According to HLE16, the (010) surface of BaCuBiTe3 in P21/m (13.2 Å film) has an ionisation energy of 5.5 eV.

According to DFT-PBEsol, a sheet of AuAgCl$_{4}$ has an ionisation energy of 6.6 eV.

According to PBEsol+D3(BJ), the (101) surface of K2SCl4Br2 in I4/m (17.0 Å film) has an ionisation energy of 6.2 eV.

At the DFT-PBEsol level, Hg$_{2}$Cd$_{2}$MgS$_{5}$ (100) in Imm2, orthorhombic (thickness t = 4.1 Å) shows an ionisation energy of 5.8 eV.

At the HISS level, a substitutional iron impurity at the gallium site (next to 1 In, 1 S and 2 Se) in a sheet of Ga$_{3}$InSe$_{3}$S (site fraction 1/12) shows an ionisation energy of 6.7 eV.

At the DFT (r2SCAN) level, the (11-20) surface of SrHOBr in P63mc (8.3 Å film) shows an ionisation energy of 6.3 eV.

At the DFT (r2SCAN) level, NaCl-type SrS (110) (thickness t = 4.2 Å) shows an ionisation energy of 4.8 eV.

According to DFT-PBEsol, CuScSe$_{2}$ (100) in C2/m, monoclinic (thickness t = 12.5 Å) has an ionisation energy of 4.8 eV.

According to r2SCAN+rVV10, the (101) surface of La2Ni2O5 in P42/m (8.3 Å film) has an ionisation energy of 4.2 eV.

At the hybrid DFT (HSE06) level, ScRbO$_{2}$ (110) in I$\bar{4}$2d, tetragonal (thickness t = 4.2 Å) shows an ionisation energy of 5.1 eV.

According to BEEF-vdW, ZnHgCdS$_{3}$ (100) in P2$_{1}$, monoclinic (thickness t = 6.0 Å) has an ionisation energy of 6.1 eV.

According to HISS, Al$_{4}$GaP$_{2}$As$_{3}$ (100) in I$\bar{4}$m2, tetragonal (thickness t = 7.9 Å) has an ionisation energy of 6.2 eV.

At the hybrid DFT (HSE06) level, BiAgSr (110) in F$\bar{4}$3m, cubic (thickness t = 5.0 Å) shows an ionisation energy of 3.5 eV.

According to SG4, IrPTe (001) in P2$_{1}$3, cubic (thickness t = 9.0 Å) has an ionisation energy of 4.8 eV.

According to DFT (LDA), the (110) surface of Ca3SnSe4 in P4/mmm (8.8 Å film) has an ionisation energy of 4.1 eV.

At the DFT (r2SCAN) level, the (11-20) surface of MgYAlGe2 in P3m1 (6.4 Å film) shows an ionisation energy of 4.3 eV.